DFT results

At the vdW-DF2 level, CoCu₂Al₂ (I4mm, No. 107) shows a net magnetic moment μ of 0.06 μB per atom.
According to PET-MAD-S 1.6 (machine-learned potential), the Ir_Rh defect (site 3 of 3) in LaRh₃ (C2/m, No. 12) (1 of 27 replaced) has a ΔE_sub of -0.06 eV.
According to DFT-PBEsol, a (010)-oriented surface of Ca₂PF (Pmmn, No. 59) (4.2 Å slab) has an E_vac − E_VBM of 2.49 eV.
At the DFT-r2SCAN level, a (110)-oriented surface of Rb₂Ni₃S₄ (Fmmm, No. 69) (5.0 Å slab) shows a nearest-neighbor distance averaged over all atoms of 2.376 Å, a separation of the film's two opposite outermost atomic planes of 5.238 Å and a min. internuclear distance of 2.046 Å.
According to DFT-HSE06, the As_S defect (next to 1 Hf, 1 Sn and 1 Zr) in ordered Hf₀.₅Zr₀.₅SnS₄ (C2/m, No. 12) (1 of 32 replaced) has a calculated largest eigenvalue gap in the neighborhood of the Fermi level of 0.838 eV, a calculated E_gap (HOMO-LUMO) of 0.838 eV, a total magnetic moment per cell of 1 μB and a max. atomic spin moment ms of 0.437 μB.
At the DFT-r2SCAN level, a neutral Mn-on-W antisite (site 1 of 2) in Mn3WO6 (R-3) (40-atom cell) (remark: not the ground state) shows a total magnetic moment per cell of 61 μB and a max. atomic spin moment ms of 4.240 μB.
According to PET-OMat-S (machine-learned potential), Ir₂CoPtGe₄Si₄ (P2/m, No. 10) has a shear modulus (VRH average) of 19.84 GPa, a VRH-averaged elastic modulus E of 56.86 GPa, a highest zone-center phonon frequency of the computed cell of 308.1 cm^-1, an enthalpy of mixing ΔH_mix from the R3̄m end members IrPtGe₂Si₂ and IrCoGe₂Si₂ of 2.193 meV atom⁻¹, an isotropic Poisson ratio (VRH) of 0.433 and a longitudinal sound velocity vl (polycrystalline) of 4.344 km s⁻¹.
According to DFT (LDA), a (001)-oriented surface of Ba₂HfO₄ (I4/mmm, No. 139) (13.3 Å slab) (remark: doubtful: it includes the strain energy of another functional's geometry) has a surface energy γ of 0.78 J m-2.
According to MACE-MPA-0 (machine-learned potential), the La_Ca defect in CaY₂ZrAs₄ (P2/m, No. 10) (1 of 4 replaced) has a ΔE_sub of -0.84 eV.
At the DFT-HSE06 level, Y₂Sc₂CSb₂ (I4/mmm, No. 139) shows a density of electronic states g(E) within roughly 0.4 eV on either side of the Fermi level of 0.616 states/eV per atom.
At the r2SCAN+SOC level, the Te_P defect (site 1 of 3) in Ca₂Ir₃RhP₄ (C222, No. 21) (1 of 12 replaced) (remark: doubtful: it includes the strain energy of another functional's geometry) shows a ΔE_sub of 2.75 eV.
According to DFT-PBEsol, MnFe2Co2Ni7 (P4/mmm) has an a-axis lattice constant of 3.476 Å and a c lattice constant of 10.59 Å.
According to DFT-r2SCAN, the C_N[0] defect in TiHf₂C₂N (P3m1, No. 156) (24-atom supercell) has an average displacement of first-nearest-neighbor atoms away from the defect site of -0.015 Å and a max. displacement of host atoms of 0.022 Å.
According to DFT-r2SCAN, the V_Cd[0] defect (site 2 of 4) in Cd₂HgTe₃ (Cm, No. 8) (36-atom cell, chemical potentials of the pure elements) has a formation energy E_f of 2.69 eV.
At the DFT-HSE06 level, a (112̄0)-oriented surface of PtNi₃Cu₂Al₄ (P3m1, No. 156) (8.0 Å slab) (remark: doubtful: it includes the strain energy of another functional's geometry) shows a surface energy γ of 1.53 J m-2.
At the TM level, the Nb_Ti defect in TiIr₃ (P6₃/mmc, No. 194) (1 of 6 replaced) shows a density of electronic states g(E) within roughly 0.4 eV on either side of the Fermi level of 0.768 states/eV per atom.